Calculated properties

[r2SCAN on HSE06 geometries] beta-Si3N4 [P63/m], Tc on Si's site, charge 0, spin 1/2, about Cs symmetry, nucleus: Tc with 4 N at 1.87 to 2.02 Å, part of the defect and with the most spin: site spin magnetisation (Voronoi-cell integration) = 0.712 electrons
[r2SCAN on HSE06 geometries] diamond (C), nearest-neighbor Mg(C)–B(C) pair, charge 0, spin 1/2, about Cs symmetry, nucleus: C with 3 C at 1.48 to 1.50 Å and 1 Mg at 1.87 Å, 2.92 Å from the atom with the most spin, mean of 2 alike: site spin magnetisation (Voronoi-cell integration) = 0.090 electrons
[PBEsol on HSE06 geometries] monoclinic ZrO2 [P21/c], Mn on Zr's site, charge -1, spin 2, about C1 symmetry, nucleus: Zr with 7 O at 2.05 to 2.28 Å, 3.13 Å from the atom with the most spin: site spin magnetisation (Voronoi-cell integration) = 0.007 electrons
[HSE06] 4H-SiC, Cd(Si) center, 4H polytype, charge 0, spin 1, on the hexagonal site of Si, about Cs symmetry, nucleus: Si with 4 C at 1.84 to 1.89 Å, 1.84 Å from the atom with the most spin, mean of 2 alike: site spin magnetisation (Voronoi-cell integration) = 0.004 electrons, integrated s spin density inside the atomic PAW sphere = -0.002 electrons, Np↑ − Np↓ in the atom's PAW sphere = -0.005 electrons, d-orbital spin population in the atom's PAW sphere = 0.007 electrons
[HSE06] zinc-blende GaAs [#216], Ta(i) center, charge +1, spin 1, about C3v symmetry, nucleus: Ta with 4 Ga at 2.52 to 2.70 Å and 6 As at 2.83 to 2.89 Å, part of the defect and with the most spin: site spin magnetisation (Voronoi-cell integration) = 1.256 electrons, integrated s spin density inside the atomic PAW sphere = 0.167 electrons, d-orbital spin population in the atom's PAW sphere = 1.003 electrons
[DD-PBE0 on HSE06 geometries] zinc-blende GaP [F-43m], Mn on Ga's site, charge 0, spin 2, about C3v symmetry, nucleus: P with 3 Ga at 2.34 to 2.35 Å and 1 Mn at 2.40 Å, 2.4 Å from the atom with the most spin, mean of 3 alike: site spin magnetisation (Voronoi-cell integration) = -0.001 electrons
[DD-PBE0 on HSE06 geometries] tetragonal Hf1 O4 Si1 [#141], Sb(Hf) center, charge 0, spin 1/2, about D2d symmetry, nucleus: Hf with 8 O at 2.11 to 2.26 Å, 6.59 Å from the atom with the most spin, mean of 4 alike (remark: this charge is never the stable one): site spin magnetisation (Voronoi-cell integration) = 0.001 electrons
[r2SCAN on HSE06 geometries] m-HfO2, nearest-neighbor O(i)–Nb(Hf) pair, charge -2, spin 1/2, about C1 symmetry, nucleus: Hf with 7 O at 2.04 to 2.24 Å, 4.14 Å from the atom with the most spin: site spin magnetisation (Voronoi-cell integration) = 0.003 electrons
[r2SCAN on HSE06 geometries] hexagonal La2O3, nearest-neighbor V(O)–Y(La) pair, charge -1, spin 1/2, on the O site with 6 La at a mean 2.73 Å, about C1 symmetry, nucleus: Y with 6 O at 2.22 to 3.05 Å, part of the defect, 5.19 Å from the atom with the most spin (remark: this charge is never the stable one; the defect's images may have set the spin's place): site spin magnetisation (Voronoi-cell integration) = 0.075 electrons
[DD-PBE0 on HSE06 geometries] zinc-blende InP, Fe(In) center, charge -1, spin 2, about D2d symmetry, nucleus: Fe with 4 P at 2.43 Å, part of the defect and with the most spin: site spin magnetisation (Voronoi-cell integration) = 3.502 electrons
[DD-PBE0 on HSE06 geometries] diamond-cubic Ge [#227], nearest-neighbor Si(Ge)–S(Ge) pair, at the measured lattice, charge +1, spin 1/2, about Cs symmetry, nucleus: Ge with 4 Ge at 2.44 to 2.45 Å, 6.09 Å from the atom with the most spin: site spin magnetisation (Voronoi-cell integration) = 0.024 electrons
[r2SCAN on HSE06 geometries] zinc-blende Si0.5Ge0.5 [#216], vanadium-for-silicon substitution, an ordered alloy, charge -1, spin 1, about Td symmetry, nucleus: V with 4 Ge at 2.47 Å, part of the defect and with the most spin: site spin magnetisation (Voronoi-cell integration) = 2.195 electrons
[DD-PBE0 on HSE06 geometries] α-quartz SiO2, nearest-neighbor Li(i)–Hf(Si) pair, charge 0, spin 1/2, about C2 symmetry, nucleus: Hf with 4 O at 1.94 to 2.05 Å, part of the defect and with the most spin (remark: this charge is never the stable one): site spin magnetisation (Voronoi-cell integration) = 0.640 electrons
[DD-PBE0 on HSE06 geometries] rutile SnO2, nearest-neighbor Zn(Sn)–Sb(Sn) pair, charge 0, spin 1/2, about Cs symmetry, nucleus: Sn with 6 O at 2.00 to 2.13 Å, 2.13 Å from the atom with the most spin: site spin magnetisation (Voronoi-cell integration) = -0.006 electrons
[r2SCAN on HSE06 geometries] ordered Hf0.5Zr0.5O2 [#7], nearest-neighbor H(i)–Sc(Hf) pair, polar orthorhombic phase, Hf and Zr in alternate (001) planes, charge +1, spin 1/2, about C1 symmetry, nucleus: O with 1 Hf at 2.03 Å, 1 Sc at 2.11 Å and 1 Zr at 2.16 Å, 2.65 Å from the atom with the most spin: site spin magnetisation (Voronoi-cell integration) = 0.084 electrons
[r2SCAN on HSE06 geometries] sapphire (Al2O3), nearest-neighbor Cu(i)–Mg(Al) pair, charge -1, spin 1/2, about C3 symmetry, nucleus: O with 4 Al at 1.81 to 2.00 Å, 4.38 Å from the atom with the most spin, mean of 3 alike (remark: this charge is never the stable one): site spin magnetisation (Voronoi-cell integration) = 0.005 electrons
[DD-PBE0 on HSE06 geometries] diamond cubic Si [Fd-3m], Bi on Si's site next to Se on Si's site, charge 0, spin 1/2, about C3v symmetry, nucleus: Se with 3 Si at 2.42 to 2.44 Å and 1 Bi at 3.16 Å, part of the defect, 2.42 Å from the atom with the most spin (remark: probably depends on the cell's size): site spin magnetisation (Voronoi-cell integration) = 0.034 electrons
[r2SCAN on HSE06 geometries] wurtzite AlN [#186], W(Al) center, charge +1, spin 1, about C3v symmetry, nucleus: W with 5 N at 1.97 to 2.72 Å, part of the defect and with the most spin: site spin magnetisation (Voronoi-cell integration) = 1.416 electrons